Relaxed structures from a DFT study of Co at the coincidence interface of Mo(110) with two sheets of graphene

They can include metastable forms and reference structures, such as a clean host or a free molecule. Learned potentials proposed many of the starting structures, and made any amorphous part.

A periodic cell (C88CoMo95, net moment 1.9 μB), relaxed in r2SCAN+rVV10 with the first 60 atoms held:
184
Lattice="1.8149 10.2666 0 -9.9819 5.1333 0 1.5356 -0.8638 19.158" pbc="T T T"
C -5.473 10.73 13.515
C -4.086 11.024 13.556
C -4.894 8.398 13.664
C -3.52 8.694 13.7
C -5.863 9.403 13.68
C -3.122 10.023 13.72
C -6.438 11.729 13.681
C -6.036 13.057 13.738
C -4.665 13.352 13.743
C -3.699 12.345 13.768
C -5.284 7.086 13.942
C -6.088 4.4 14.004
C 2.191 6.304 14.019
C -2.564 7.698 13.98
C -7.204 9.109 14.049
C -6.99 14.052 14.034
C -4.173 2.376 14.132
C -4.732 4.732 14.127
C -8.411 5.111 14.133
C -7.046 5.419 14.098
C -4.325 6.07 14.054
C -2.96 6.374 14.087
C -6.639 6.76 14.107
C -1.772 10.313 14.091
C 1.794 4.966 14.169
C 1.209 7.289 14.19
C -7.604 7.77 14.231
C -1.184 7.99 14.183
C 1.611 8.627 14.218
C -0.783 9.33 14.216
C 0.599 0.989 14.321
C -1.795 1.696 14.327
C 0.995 2.318 14.279
C -3.769 3.719 14.279
C -2.386 4.034 14.284
C 0.403 4.657 14.289
C -1.989 5.363 14.285
C -0.193 6.996 14.263
C 0.618 9.624 14.3
C -1.373 11.651 14.26
C -0.797 0.695 14.408
C -1.396 3.029 14.396
C 0.005 3.324 14.389
C -0.593 5.658 14.356
Mo -6.158 7.075 16.447
Mo 1.085 1.962 16.542
Mo -7.962 4.524 16.469
Mo -5.227 4.489 16.457
Mo -2.489 4.467 16.54
Mo -3.43 7.044 16.461
Mo 2.043 7.047 16.482
Mo -0.707 7.073 16.534
Mo -7.042 9.609 16.457
Mo -4.327 9.641 16.536
Mo -1.64 9.649 16.503
Mo 1.114 9.608 16.546
Mo -5.235 12.199 16.531
Mo -2.529 12.222 16.48
Mo -1.604 1.899 16.568
Mo 0.206 4.518 16.552
Mo -9.503 5.363 1.744
Mo -6.789 5.368 1.738
Mo -4.067 5.369 1.748
Mo -7.69 7.927 1.739
Mo -4.971 7.933 1.74
Mo 0.483 7.931 1.748
Mo -8.594 10.498 1.744
Mo -5.881 10.496 1.732
Mo -6.782 13.066 1.741
Mo -4.063 13.064 1.747
Mo -3.152 2.799 1.759
Mo -0.416 2.792 1.751
Mo -1.329 5.36 1.76
Mo -2.234 7.924 1.75
Mo -3.151 10.493 1.753
Mo -0.427 10.5 1.754
Mo -1.342 1.52 3.996
Mo -7.702 4.091 3.963
Mo -4.969 4.083 3.969
Mo -2.238 4.076 3.978
Mo 0.477 4.077 3.986
Mo -8.6 6.646 3.99
Mo -3.149 6.638 3.97
Mo -0.428 6.641 3.989
Mo -5.883 6.653 3.962
Mo -6.79 9.215 3.966
Mo -4.06 9.211 3.958
Mo -1.331 9.204 3.982
Mo 1.38 9.22 3.981
Mo -7.697 11.786 3.976
Mo -4.973 11.784 3.956
Mo -2.236 11.774 3.97
Mo 0.468 0.238 6.229
Mo -3.158 2.831 6.23
Mo -6.778 5.347 6.198
Mo -4.05 5.377 6.197
Mo -1.343 5.364 6.228
Mo 1.365 5.361 6.213
Mo -7.712 7.925 6.206
Mo -4.97 7.919 6.168
Mo -2.248 7.93 6.198
Mo 0.477 7.931 6.239
Mo -5.881 10.49 6.161
Mo -3.147 10.508 6.167
Mo -0.418 10.494 6.226
Mo -6.793 13.072 6.177
Mo -4.064 13.062 6.154
Mo -0.443 2.8 6.252
Co -4.98 4.062 8.225
Mo -7.7 4.144 8.345
Mo -5.903 6.657 8.308
Mo -6.768 9.239 8.339
Mo -4.068 9.214 8.323
Mo -4.967 11.847 8.291
Mo -2.24 11.751 8.321
Mo -1.366 1.473 8.423
Mo -2.264 4.024 8.439
Mo 0.496 4.114 8.39
Mo -3.155 6.584 8.378
Mo -0.446 6.649 8.398
Mo -8.612 6.691 8.425
Mo -1.382 9.179 8.377
Mo 1.369 9.193 8.393
Mo -7.661 11.774 8.367
C -4.608 3.577 10.338
C -5.624 4.579 10.327
C -3.214 12.501 10.432
C -7.015 4.275 10.53
C -5.217 5.916 10.491
C -5.811 8.245 10.505
C -4.019 9.87 10.546
C -2.627 10.169 10.525
C -6.41 10.579 10.482
C -5.011 10.876 10.481
C -4.608 12.201 10.499
C -5.602 13.207 10.481
C -3.827 6.211 10.611
C -6.211 6.903 10.589
C -3.428 7.538 10.633
C -4.416 8.547 10.555
C -6.803 9.242 10.607
C -2.226 11.514 10.598
C -6.99 12.916 10.642
C -3.238 3.876 10.671
C -7.599 6.606 10.74
C -2.051 7.833 10.731
C -1.651 9.169 10.712
C -7.388 11.585 10.668
C -2.667 1.55 10.815
C -2.845 5.206 10.759
C -7.995 5.268 10.758
C 1.232 6.135 10.841
C -8.18 8.935 10.794
C -2.273 2.885 10.934
C -1.091 6.827 10.944
C 0.273 7.144 10.943
C -8.57 7.599 10.945
C 0.674 8.476 10.944
C 2.038 8.788 10.894
C -0.287 9.487 10.869
C 0.631 -0.159 11.03
C 0.836 4.8 10.967
C 0.111 10.819 10.998
C -1.494 5.505 11.063
C -0.335 0.842 11.179
C 0.056 2.174 11.225
C -0.923 3.174 11.239
C -0.526 4.504 11.179
Mo -7.054 5.778 18.645
Mo -4.336 5.789 18.641
Mo -5.227 8.351 18.646
Mo 0.208 0.648 18.715
Mo -6.166 3.215 18.652
Mo -3.45 3.211 18.684
Mo -0.702 3.216 18.725
Mo 2.043 3.224 18.679
Mo -1.612 5.783 18.705
Mo 1.133 5.792 18.678
Mo -2.515 8.337 18.672
Mo 0.201 8.346 18.687
Mo 2.92 8.355 18.679
Mo -6.147 10.93 18.653
Mo -3.438 10.902 18.667
Mo -0.727 10.905 18.691

A periodic cell (C88CoMo95, net moment 1.6 μB), relaxed in r2SCAN+rVV10 with the first 60 atoms held:
184
Lattice="1.8149 10.2666 0 -9.9819 5.1333 0 1.5356 -0.8638 19.158" pbc="T T T"
C -5.473 10.73 13.515
C -4.086 11.024 13.556
C -4.894 8.398 13.664
C -3.52 8.694 13.7
C -5.863 9.403 13.68
C -3.122 10.023 13.72
C -6.438 11.729 13.681
C -6.036 13.057 13.738
C -4.665 13.352 13.743
C -3.699 12.345 13.768
C -5.284 7.086 13.942
C -6.088 4.4 14.004
C 2.191 6.304 14.019
C -2.564 7.698 13.98
C -7.204 9.109 14.049
C -6.99 14.052 14.034
C -4.173 2.376 14.132
C -4.732 4.732 14.127
C -8.411 5.111 14.133
C -7.046 5.419 14.098
C -4.325 6.07 14.054
C -2.96 6.374 14.087
C -6.639 6.76 14.107
C -1.772 10.313 14.091
C 1.794 4.966 14.169
C 1.209 7.289 14.19
C -7.604 7.77 14.231
C -1.184 7.99 14.183
C 1.611 8.627 14.218
C -0.783 9.33 14.216
C 0.599 0.989 14.321
C -1.795 1.696 14.327
C 0.995 2.318 14.279
C -3.769 3.719 14.279
C -2.386 4.034 14.284
C 0.403 4.657 14.289
C -1.989 5.363 14.285
C -0.193 6.996 14.263
C 0.618 9.624 14.3
C -1.373 11.651 14.26
C -0.797 0.695 14.408
C -1.396 3.029 14.396
C 0.005 3.324 14.389
C -0.593 5.658 14.356
Mo -6.158 7.075 16.447
Mo 1.085 1.962 16.542
Mo -7.962 4.524 16.469
Mo -5.227 4.489 16.457
Mo -2.489 4.467 16.54
Mo -3.43 7.044 16.461
Mo 2.043 7.047 16.482
Mo -0.707 7.073 16.534
Mo -7.042 9.609 16.457
Mo -4.327 9.641 16.536
Mo -1.64 9.649 16.503
Mo 1.114 9.608 16.546
Mo -5.235 12.199 16.531
Mo -2.529 12.222 16.48
Mo -1.604 1.899 16.568
Mo 0.206 4.518 16.552
Mo -0.409 2.795 1.741
Mo -9.488 5.362 1.739
Mo -6.775 5.373 1.731
Mo -4.052 5.371 1.746
Mo -7.675 7.935 1.732
Mo -4.956 7.938 1.736
Mo 0.495 7.934 1.746
Mo -8.58 10.502 1.742
Mo -5.865 10.501 1.735
Mo -3.138 10.495 1.747
Mo -6.77 13.065 1.734
Mo -4.053 13.069 1.74
Mo -3.143 2.802 1.753
Mo -1.317 5.368 1.753
Mo -2.228 7.93 1.75
Mo -0.42 10.499 1.752
Mo -1.319 1.52 3.972
Mo -7.674 4.085 3.954
Mo -4.953 4.093 3.964
Mo -2.22 4.087 3.976
Mo 0.495 4.09 3.967
Mo -3.133 6.649 3.973
Mo -8.585 6.653 3.967
Mo -5.868 6.657 3.958
Mo -0.416 6.655 3.976
Mo -6.768 9.217 3.956
Mo -4.044 9.22 3.972
Mo -1.309 9.211 3.981
Mo 1.399 9.22 3.969
Mo -7.681 11.792 3.973
Mo -4.948 11.786 3.954
Mo -2.224 11.788 3.968
Mo 0.504 0.227 6.193
Mo -3.131 2.822 6.204
Mo -0.416 2.787 6.211
Mo -6.77 5.377 6.186
Mo -4.049 5.382 6.19
Mo -1.327 5.363 6.219
Mo 1.373 5.359 6.193
Mo -7.696 7.932 6.186
Mo -4.956 7.937 6.16
Mo -2.22 7.926 6.222
Mo -5.884 10.523 6.164
Mo -3.103 10.514 6.174
Mo -0.387 10.506 6.211
Mo -6.765 13.085 6.167
Mo -4.02 13.09 6.174
Mo 0.517 7.928 6.253
Co -7.609 11.764 8.231
Mo -1.316 1.532 8.313
Mo -7.687 4.091 8.322
Mo -2.218 4.093 8.326
Mo -5.862 6.644 8.344
Mo -6.754 9.211 8.314
Mo -4.07 9.262 8.302
Mo -4.925 11.829 8.262
Mo -4.931 4.088 8.377
Mo 0.513 4.119 8.417
Mo -0.393 6.611 8.41
Mo -8.608 6.666 8.375
Mo -3.146 6.686 8.384
Mo -1.339 9.231 8.4
Mo 1.377 9.174 8.419
Mo -2.204 11.77 8.382
C -7.501 11.248 10.316
C -6.502 10.244 10.42
C -5.102 10.543 10.378
C -7.1 12.59 10.35
C -5.694 12.883 10.393
C 1.094 5.794 10.483
C -5.904 7.914 10.498
C -4.504 8.206 10.513
C -4.111 9.542 10.528
C -2.726 9.864 10.544
C -4.699 11.881 10.483
C -7.109 3.95 10.576
C -6.301 6.581 10.611
C -6.9 8.922 10.568
C -3.307 12.19 10.636
C -5.707 4.243 10.674
C -8.097 4.941 10.711
C -5.306 5.581 10.675
C -7.699 6.282 10.705
C 0.149 6.817 10.654
C -3.531 7.198 10.722
C -2.166 7.508 10.707
C 0.557 8.157 10.662
C 1.923 8.461 10.653
C -8.291 8.605 10.662
C -1.759 8.852 10.669
C -2.318 11.203 10.739
C -4.72 3.257 10.818
C 0.707 4.468 10.767
C -1.208 6.488 10.827
C -0.4 9.186 10.793
C 1.298 2.135 10.858
C -3.926 5.874 10.863
C 2.32 9.777 10.875
C -2.97 4.88 11.147
C -1.597 5.179 11.138
C -0.978 11.491 11.14
C -0.449 0.504 11.195
C -0.05 1.839 11.219
C -3.372 3.548 11.184
C -0.629 4.172 11.153
C -0.011 10.484 11.152
C -2.406 2.549 11.35
C -1.015 2.846 11.367
Mo -6.161 3.217 18.649
Mo -7.047 5.779 18.64
Mo -4.329 5.793 18.641
Mo -5.222 8.355 18.644
Mo 0.215 0.65 18.712
Mo -3.445 3.212 18.681
Mo -0.698 3.219 18.721
Mo 2.049 3.227 18.674
Mo -1.606 5.787 18.703
Mo 1.136 5.793 18.678
Mo -2.51 8.34 18.673
Mo 0.208 8.347 18.685
Mo 2.925 8.356 18.674
Mo -6.14 10.931 18.654
Mo -3.432 10.904 18.666
Mo -0.72 10.904 18.691

A periodic cell (C88CoMo95, net moment 2.1 μB), relaxed in r2SCAN+rVV10 with the first 60 atoms held:
184
Lattice="1.8149 10.2666 0 -9.9819 5.1333 0 1.5356 -0.8638 19.158" pbc="T T T"
C -5.473 10.73 13.515
C -4.086 11.024 13.556
C -4.894 8.398 13.664
C -3.52 8.694 13.7
C -5.863 9.403 13.68
C -3.122 10.023 13.72
C -6.438 11.729 13.681
C -6.036 13.057 13.738
C -4.665 13.352 13.743
C -3.699 12.345 13.768
C -5.284 7.086 13.942
C -6.088 4.4 14.004
C 2.191 6.304 14.019
C -2.564 7.698 13.98
C -7.204 9.109 14.049
C -6.99 14.052 14.034
C -4.173 2.376 14.132
C -4.732 4.732 14.127
C -8.411 5.111 14.133
C -7.046 5.419 14.098
C -4.325 6.07 14.054
C -2.96 6.374 14.087
C -6.639 6.76 14.107
C -1.772 10.313 14.091
C 1.794 4.966 14.169
C 1.209 7.289 14.19
C -7.604 7.77 14.231
C -1.184 7.99 14.183
C 1.611 8.627 14.218
C -0.783 9.33 14.216
C 0.599 0.989 14.321
C -1.795 1.696 14.327
C 0.995 2.318 14.279
C -3.769 3.719 14.279
C -2.386 4.034 14.284
C 0.403 4.657 14.289
C -1.989 5.363 14.285
C -0.193 6.996 14.263
C 0.618 9.624 14.3
C -1.373 11.651 14.26
C -0.797 0.695 14.408
C -1.396 3.029 14.396
C 0.005 3.324 14.389
C -0.593 5.658 14.356
Mo -6.158 7.075 16.447
Mo 1.085 1.962 16.542
Mo -7.962 4.524 16.469
Mo -5.227 4.489 16.457
Mo -2.489 4.467 16.54
Mo -3.43 7.044 16.461
Mo 2.043 7.047 16.482
Mo -0.707 7.073 16.534
Mo -7.042 9.609 16.457
Mo -4.327 9.641 16.536
Mo -1.64 9.649 16.503
Mo 1.114 9.608 16.546
Mo -5.235 12.199 16.531
Mo -2.529 12.222 16.48
Mo -1.604 1.899 16.568
Mo 0.206 4.518 16.552
Mo -0.414 2.795 1.74
Mo -9.497 5.362 1.738
Mo -6.784 5.372 1.73
Mo -4.062 5.371 1.743
Mo -1.324 5.363 1.745
Mo -7.681 7.932 1.73
Mo -4.965 7.936 1.736
Mo -2.232 7.926 1.748
Mo 0.489 7.932 1.743
Mo -8.588 10.501 1.739
Mo -5.87 10.498 1.731
Mo -3.149 10.496 1.742
Mo -0.425 10.5 1.746
Mo -6.775 13.066 1.733
Mo -4.057 13.065 1.739
Mo -3.153 2.8 1.751
Mo -1.333 1.522 3.968
Mo -7.681 4.081 3.957
Mo -4.963 4.089 3.96
Mo -2.233 4.085 3.967
Mo 0.481 4.087 3.973
Mo -8.596 6.65 3.959
Mo -3.136 6.646 3.969
Mo -0.419 6.649 3.973
Mo -5.878 6.653 3.96
Mo -6.784 9.216 3.959
Mo -4.053 9.215 3.959
Mo -1.329 9.219 3.963
Mo 1.39 9.219 3.962
Mo -7.681 11.783 3.96
Mo -4.965 11.787 3.964
Mo -2.231 11.784 3.974
Mo -4.96 7.93 6.15
Mo 0.502 0.241 6.171
Mo -3.14 2.82 6.199
Mo -0.44 2.791 6.212
Mo -6.791 5.358 6.184
Mo -4.056 5.37 6.175
Mo -1.339 5.359 6.235
Mo 1.381 5.372 6.204
Mo -7.712 7.932 6.188
Mo -2.223 7.938 6.199
Mo 0.48 7.912 6.181
Mo -5.881 10.506 6.153
Mo -3.128 10.514 6.174
Mo -0.393 10.494 6.214
Mo -6.797 13.083 6.191
Mo -4.042 13.082 6.18
Co 1.352 9.251 8.148
Mo -1.35 1.5 8.317
Mo -4.939 4.069 8.34
Mo -5.887 6.631 8.309
Mo -6.765 9.187 8.31
Mo -4.073 9.245 8.302
Mo -4.955 11.815 8.296
Mo -7.708 4.095 8.369
Mo -2.214 4.12 8.378
Mo 0.493 4.101 8.405
Mo -8.635 6.651 8.381
Mo -3.151 6.673 8.357
Mo -0.38 6.693 8.403
Mo -1.341 9.217 8.377
Mo -7.689 11.794 8.392
Mo -2.196 11.754 8.369
C -5.792 7.918 10.442
C -4.987 10.545 10.42
C -5.194 5.583 10.55
C -4.389 8.213 10.484
C -3.99 9.542 10.531
C -6.388 10.253 10.483
C -4.591 11.883 10.518
C -5.591 12.885 10.54
C -7.003 3.953 10.614
C -5.597 4.244 10.608
C -6.194 6.581 10.556
C -3.405 7.205 10.631
C -8.175 8.605 10.611
C -6.786 8.923 10.553
C -2.595 9.856 10.57
C -7.368 11.264 10.644
C -3.193 12.182 10.63
C -4.609 3.254 10.741
C 0.834 4.474 10.745
C 1.242 5.819 10.691
C -3.802 5.878 10.668
C -7.588 6.278 10.684
C -2.027 7.515 10.664
C -1.616 8.857 10.736
C -6.982 12.597 10.702
C -7.992 4.94 10.789
C -1.07 6.501 10.822
C -8.572 7.266 10.81
C -2.203 11.198 10.755
C -2.841 4.871 10.931
C 0.29 6.837 10.859
C -3.246 3.548 11.029
C -0.514 4.162 11.024
C -1.477 5.174 10.983
C 0.691 8.152 11.101
C 2.053 8.452 11.06
C -0.275 9.159 11.074
C 2.455 9.774 11.119
C -0.859 11.488 11.132
C 0.067 1.839 11.177
C -0.322 0.508 11.296
C -2.285 2.551 11.253
C -0.903 2.844 11.264
C 0.11 10.482 11.259
Mo -6.163 3.217 18.649
Mo -7.05 5.78 18.641
Mo -4.332 5.791 18.638
Mo -5.225 8.354 18.643
Mo 0.211 0.649 18.71
Mo -3.448 3.213 18.681
Mo -0.7 3.219 18.723
Mo 2.047 3.225 18.671
Mo -1.611 5.785 18.7
Mo 1.133 5.793 18.675
Mo -2.513 8.339 18.672
Mo 0.205 8.346 18.684
Mo 2.923 8.355 18.673
Mo -6.143 10.93 18.654
Mo -3.436 10.905 18.664
Mo -0.723 10.905 18.689

A periodic cell (C88CoMo95, net moment 2.1 μB), relaxed in r2SCAN+rVV10 with the first 60 atoms held:
184
Lattice="1.8149 10.2666 0 -9.9819 5.1333 0 1.5356 -0.8638 19.158" pbc="T T T"
C -5.473 10.73 13.515
C -4.086 11.024 13.556
C -4.894 8.398 13.664
C -3.52 8.694 13.7
C -5.863 9.403 13.68
C -3.122 10.023 13.72
C -6.438 11.729 13.681
C -6.036 13.057 13.738
C -4.665 13.352 13.743
C -3.699 12.345 13.768
C -5.284 7.086 13.942
C -6.088 4.4 14.004
C 2.191 6.304 14.019
C -2.564 7.698 13.98
C -7.204 9.109 14.049
C -6.99 14.052 14.034
C -4.173 2.376 14.132
C -4.732 4.732 14.127
C -8.411 5.111 14.133
C -7.046 5.419 14.098
C -4.325 6.07 14.054
C -2.96 6.374 14.087
C -6.639 6.76 14.107
C -1.772 10.313 14.091
C 1.794 4.966 14.169
C 1.209 7.289 14.19
C -7.604 7.77 14.231
C -1.184 7.99 14.183
C 1.611 8.627 14.218
C -0.783 9.33 14.216
C 0.599 0.989 14.321
C -1.795 1.696 14.327
C 0.995 2.318 14.279
C -3.769 3.719 14.279
C -2.386 4.034 14.284
C 0.403 4.657 14.289
C -1.989 5.363 14.285
C -0.193 6.996 14.263
C 0.618 9.624 14.3
C -1.373 11.651 14.26
C -0.797 0.695 14.408
C -1.396 3.029 14.396
C 0.005 3.324 14.389
C -0.593 5.658 14.356
Mo -6.158 7.075 16.447
Mo 1.085 1.962 16.542
Mo -7.962 4.524 16.469
Mo -5.227 4.489 16.457
Mo -2.489 4.467 16.54
Mo -3.43 7.044 16.461
Mo 2.043 7.047 16.482
Mo -0.707 7.073 16.534
Mo -7.042 9.609 16.457
Mo -4.327 9.641 16.536
Mo -1.64 9.649 16.503
Mo 1.114 9.608 16.546
Mo -5.235 12.199 16.531
Mo -2.529 12.222 16.48
Mo -1.604 1.899 16.568
Mo 0.206 4.518 16.552
Mo -0.412 2.795 1.745
Mo -9.49 5.363 1.74
Mo -6.775 5.369 1.732
Mo -4.059 5.37 1.742
Mo -1.317 5.364 1.749
Mo -7.678 7.931 1.729
Mo -4.963 7.937 1.736
Mo -2.23 7.924 1.746
Mo 0.489 7.935 1.745
Mo -8.582 10.502 1.737
Mo -5.867 10.498 1.734
Mo -3.141 10.494 1.746
Mo -6.77 13.066 1.734
Mo -4.058 13.068 1.74
Mo -3.144 2.799 1.751
Mo -0.42 10.499 1.751
Mo -1.324 1.516 3.973
Mo -7.684 4.09 3.972
Mo -4.949 4.085 3.971
Mo -2.232 4.088 3.968
Mo 0.488 4.082 3.966
Mo -8.583 6.645 3.962
Mo -3.132 6.649 3.966
Mo -5.865 6.654 3.959
Mo -0.417 6.652 3.979
Mo -6.779 9.218 3.96
Mo -4.038 9.214 3.962
Mo -1.317 9.213 3.974
Mo 1.401 9.216 3.966
Mo -7.686 11.786 3.963
Mo -4.957 11.786 3.956
Mo -2.233 11.79 3.962
Mo -5.862 10.503 6.139
Mo 0.471 0.248 6.227
Mo -3.105 2.798 6.216
Mo -0.401 2.809 6.181
Mo -6.769 5.372 6.186
Mo -4.046 5.376 6.191
Mo -1.339 5.361 6.222
Mo 1.373 5.369 6.198
Mo -7.696 7.919 6.186
Mo -4.952 7.932 6.155
Mo -2.226 7.921 6.224
Mo 0.495 7.944 6.232
Mo -3.114 10.517 6.173
Mo -0.409 10.483 6.179
Mo -6.78 13.076 6.168
Mo -4.033 13.087 6.176
Co -1.337 1.536 8.162
Mo -7.68 4.114 8.338
Mo -2.233 4.058 8.323
Mo -5.85 6.64 8.323
Mo -6.771 9.191 8.302
Mo -4.059 9.257 8.303
Mo -7.651 11.742 8.331
Mo -4.957 11.82 8.293
Mo -4.914 4.068 8.36
Mo 0.467 4.075 8.394
Mo -0.404 6.64 8.419
Mo -8.596 6.655 8.39
Mo -3.12 6.698 8.395
Mo 1.378 9.202 8.429
Mo -1.305 9.267 8.389
Mo -2.222 11.784 8.361
C -6.524 10.386 10.439
C -5.119 10.681 10.432
C -5.926 8.052 10.468
C -4.525 8.348 10.522
C -6.924 9.052 10.544
C -4.126 9.676 10.536
C -2.738 9.994 10.548
C -4.718 12.012 10.524
C -5.718 13.015 10.478
C -7.135 4.087 10.583
C 1.09 5.94 10.619
C -6.326 6.715 10.586
C -7.511 11.393 10.583
C -3.323 12.323 10.605
C -7.113 12.722 10.566
C -5.733 4.38 10.651
C -8.125 5.084 10.705
C -5.332 5.72 10.661
C -7.726 6.421 10.7
C 0.128 6.954 10.738
C -3.551 7.336 10.711
C -2.184 7.642 10.732
C -8.314 8.74 10.685
C -1.773 8.984 10.698
C -2.332 11.334 10.727
C -4.745 3.394 10.778
C 0.687 4.599 10.796
C -3.949 6.013 10.833
C 0.537 8.294 10.796
C 1.901 8.601 10.781
C 1.271 2.272 10.871
C -1.228 6.623 10.861
C -0.42 9.315 10.886
C 2.294 9.926 10.915
C -3.391 3.686 11.123
C -2.993 5.016 11.12
C -1.623 5.311 11.145
C -1 11.625 11.136
C -0.474 0.649 11.229
C -0.073 1.978 11.237
C -0.654 4.304 11.154
C -0.033 10.621 11.196
C -2.429 2.683 11.313
C -1.043 2.98 11.354
Mo -6.163 3.217 18.649
Mo -7.048 5.78 18.643
Mo -4.332 5.791 18.639
Mo -5.221 8.354 18.642
Mo 0.214 0.649 18.709
Mo -3.445 3.212 18.681
Mo -0.698 3.218 18.723
Mo 2.049 3.225 18.673
Mo -1.608 5.785 18.704
Mo 1.136 5.792 18.674
Mo -2.511 8.339 18.672
Mo 0.206 8.346 18.683
Mo 2.924 8.355 18.675
Mo -6.143 10.931 18.655
Mo -3.432 10.905 18.665
Mo -0.721 10.904 18.691

A slab (C88Mo96), relaxed in r2SCAN+rVV10 with the first 60 atoms held:
184
Lattice="1.8149 10.2666 0 -9.9819 5.1333 0 0 0 30.06" pbc="T T F"
C -5.473 10.73 9.573
C -4.086 11.024 9.614
C -4.894 8.398 9.722
C -5.863 9.403 9.737
C -6.439 11.729 9.739
C -3.52 8.694 9.757
C -3.122 10.023 9.778
C -3.699 12.345 9.825
C -6.036 13.057 9.795
C -4.665 13.352 9.801
C -5.284 7.086 10
C -2.564 7.698 10.038
C -6.088 4.4 10.062
C -4.325 6.07 10.112
C -2.96 6.374 10.145
C -7.204 9.109 10.107
C -1.772 10.313 10.148
C -7.791 11.437 10.077
C -6.99 14.052 10.092
C -4.173 2.376 10.19
C -4.732 4.732 10.185
C -8.411 5.111 10.191
C -7.046 5.419 10.156
C -6.639 6.76 10.165
C 1.209 7.289 10.248
C -1.184 7.99 10.241
C -8.188 10.099 10.226
C -3.769 3.719 10.337
C -2.386 4.034 10.342
C 0.404 4.656 10.347
C -1.989 5.363 10.343
C -0.193 6.996 10.321
C -8.987 7.451 10.337
C -7.604 7.77 10.289
C -0.783 9.329 10.274
C -1.373 11.651 10.318
C -8.371 13.761 10.276
C -1.795 1.696 10.385
C 0.005 3.324 10.447
C -0.593 5.658 10.414
C -9.383 6.122 10.379
C 0.618 9.624 10.358
C -0.797 0.695 10.466
C -1.396 3.029 10.454
Mo -7.962 4.524 12.527
Mo -5.227 4.489 12.514
Mo -3.43 7.044 12.519
Mo -6.158 7.075 12.505
Mo -7.042 9.609 12.515
Mo -7.939 12.18 12.54
Mo -2.529 12.222 12.538
Mo -1.604 1.899 12.626
Mo -2.489 4.467 12.597
Mo 0.206 4.518 12.61
Mo -8.897 7.095 12.6
Mo -0.707 7.073 12.592
Mo -4.327 9.641 12.594
Mo -1.64 9.649 12.56
Mo 1.114 9.608 12.604
Mo -5.234 12.199 12.589
C -4.284 9.784 6.495
C -6.64 10.483 6.543
C -5.265 10.791 6.477
C -4.861 12.121 6.543
C -4.687 8.455 6.582
C -1.932 9.086 6.636
C -2.909 10.092 6.563
C -7.618 11.49 6.604
C -7.215 12.82 6.627
C -5.841 13.126 6.624
C 0.994 6.05 6.725
C 0.016 7.057 6.735
C -3.708 7.451 6.685
C -2.335 7.756 6.681
C -6.06 8.151 6.674
C 0.417 8.386 6.727
C -7.04 9.157 6.664
C -0.561 9.392 6.733
C -2.509 11.42 6.664
C -3.489 12.426 6.653
C -8.191 13.824 6.737
C -4.906 3.483 6.801
C -7.256 4.184 6.762
C -5.883 4.49 6.812
C 0.595 4.725 6.847
C -5.482 5.82 6.833
C -4.109 6.127 6.818
C -6.459 6.827 6.811
C -1.358 6.752 6.78
C -8.407 8.853 6.834
C -0.162 10.718 6.845
C -1.143 11.723 6.838
C -0.603 0.755 6.934
C -3.536 3.79 6.918
C -3.133 5.121 6.91
C -8.232 5.189 6.861
C -1.758 5.427 6.9
C -7.83 6.519 6.896
C -8.808 7.526 6.941
C -7.791 15.15 6.855
C -0.2 2.085 7
C -2.557 2.784 6.955
C -1.181 3.091 7.011
C -0.778 4.421 6.955
Mo -6.163 3.215 14.708
Mo -3.447 3.212 14.74
Mo -7.05 5.778 14.701
Mo -4.333 5.789 14.698
Mo -2.513 8.337 14.733
Mo 0.204 8.345 14.741
Mo -7.935 8.356 14.732
Mo -5.223 8.353 14.702
Mo -8.848 10.925 14.735
Mo -6.142 10.929 14.714
Mo -3.435 10.903 14.725
Mo -0.723 10.904 14.748
Mo -7.059 13.488 14.734
Mo -0.7 3.216 14.78
Mo -9.772 5.78 14.768
Mo -1.61 5.783 14.761
Mo -1.616 1.933 16.973
Mo -7.955 4.495 16.957
Mo -5.245 4.503 16.956
Mo -2.526 4.504 16.963
Mo 0.214 4.498 16.97
Mo -8.858 7.062 16.964
Mo -6.141 7.063 16.955
Mo -3.43 7.069 16.956
Mo -0.698 7.062 16.97
Mo -7.047 9.632 16.961
Mo -4.335 9.632 16.953
Mo -1.614 9.629 16.967
Mo 1.109 9.634 16.972
Mo -7.957 12.201 16.965
Mo -5.238 12.198 16.955
Mo -2.525 12.201 16.965
Mo -6.148 3.219 19.193
Mo -3.429 3.217 19.194
Mo -0.701 3.216 19.191
Mo -9.775 5.782 19.192
Mo -7.053 5.783 19.193
Mo -4.332 5.783 19.192
Mo -1.61 5.782 19.191
Mo -7.957 8.349 19.194
Mo -5.237 8.347 19.192
Mo -2.519 8.35 19.19
Mo 0.206 8.349 19.197
Mo -8.865 10.915 19.197
Mo -6.143 10.915 19.191
Mo -3.428 10.917 19.192
Mo -0.706 10.916 19.198
Mo -7.052 13.482 19.191
Mo -1.609 1.932 21.427
Mo -7.961 4.501 21.427
Mo -5.24 4.499 21.427
Mo -2.517 4.498 21.427
Mo 0.206 4.5 21.427
Mo -8.868 7.067 21.428
Mo -6.145 7.066 21.426
Mo -3.424 7.064 21.426
Mo -0.702 7.067 21.428
Mo -7.052 9.631 21.427
Mo -4.331 9.632 21.426
Mo -1.61 9.634 21.428
Mo 1.114 9.632 21.429
Mo -7.96 12.198 21.428
Mo -5.24 12.2 21.426
Mo -2.518 12.201 21.427
Mo -6.147 3.217 23.557
Mo -3.424 3.217 23.555
Mo -0.702 3.216 23.556
Mo -9.776 5.783 23.556
Mo -7.054 5.781 23.557
Mo -4.33 5.784 23.556
Mo -1.609 5.783 23.555
Mo -7.96 8.348 23.555
Mo -5.238 8.349 23.557
Mo 0.206 8.35 23.556
Mo -2.518 8.351 23.556
Mo -8.868 10.915 23.555
Mo -6.144 10.915 23.556
Mo -3.425 10.917 23.556
Mo -0.702 10.917 23.555
Mo -7.052 13.482 23.557
